Compound; Space group; System; Method; Remark; Result
monoclinic Ga2O3; -; gallium-site vanadium, 6-coordinate Ga site, mean Ga–O bond length 2.00 Å, spin-only moments 0 μB (charge +2) and 1 μB (charge +1), charge +2 in a higher-lying local minimum; HISS; "from an extrapolated curve; such barriers missed their lab check, and real ones can be far lower"; classical e⁻ capture barrier (CCD curve crossing, q_initial = +2) 1.55 eV
rutile TiO2; P42/mnm; Cu on Ti's site, net spin 2 μB at charge -1 and 1 μB at charge -2; DD-r²SCAN; "depends on the cell's size; such barriers missed their lab check, and real ones can be far lower"; "classical e⁻ capture barrier (CCD curve crossing, q_initial = -1) 1.11 eV; Marcus barrier for electron capture in charge state -1 0.71 eV"
wurtzite AlN; P63mc; Sr on Al's site, net spin 3 μB at charge +2 and 2 μB at charge +1, in a metastable form at charge +1; DD-r²SCAN; "the spin is unsure; such barriers missed their lab check, and real ones can be far lower"; "ΔE_b for hole capture, q = +1 (classical, from potential energy curves along the configuration coordinate) 0.00 eV; Marcus activation energy for hole capture by the defect in charge state +1 0.00 eV"
corundum (Al2O3); -; vacant oxygen site neighboring oxygen-site carbon, total magnetic moment 1 μB for q = +3 and 0 μB for q = +2; r²SCAN; "it has rearranged away from the named sites; one charge is never the lowest (negative U); such barriers missed their lab check, and real ones can be far lower"; "ΔE_b for hole capture, q = +2 (classical, from potential energy curves along the configuration coordinate) 0.00 eV; Marcus activation energy for hole capture by the defect in charge state +2 0.00 eV"
monoclinic ZrO2; P21/c; Au on Zr's site, net spin 1 μB at charge -2 and 0 μB at charge -3, in a metastable form at charge -3; HISS; such barriers missed their lab check, and real ones can be far lower; "classical e⁻ capture barrier (CCD curve crossing, q_initial = -2) 0.03 eV; Marcus barrier for electron capture in charge state -2 0.01 eV"
bixbyite In2O3; -; hydrogen interstitial neighboring indium-site zinc, 6-coordinate In site, mean In–O bond length 2.19 Å, spin-only moments 1 μB (charge +1) and 0 μB (charge 0), charge +1 in a higher-lying local minimum; HSE06; "the host also self-traps holes; from an extrapolated curve; such barriers missed their lab check, and real ones can be far lower"; "ΔE_b for hole capture, q = 0 (classical, from potential energy curves along the configuration coordinate) 0.02 eV; Marcus activation energy for hole capture by the defect in charge state 0 0.03 eV"
β-Si3N4; P63/m; C on Si's site next to Ti on Si's site, net spin 0 μB at charge 0 and 1 μB at charge -1, in a metastable form at charge 0; r²SCAN; "from an extrapolated curve; such barriers missed their lab check, and real ones can be far lower"; classical e⁻ capture barrier (CCD curve crossing, q_initial = 0) 2.17 eV
4H-SiC; P63mc; Cl on C's site next to vanadium (V, which isn't a vacancy) on Si's site, on the hexagonal site of C and the hexagonal site of Si, net spin 2 μB at charge 0 and 3 μB at charge -1, in a metastable form at charge 0; DD-r²SCAN; "the spin is unsure; depends on the cell's size; from an extrapolated curve; such barriers missed their lab check, and real ones can be far lower"; classical e⁻ capture barrier (CCD curve crossing, q_initial = 0) 0.03 eV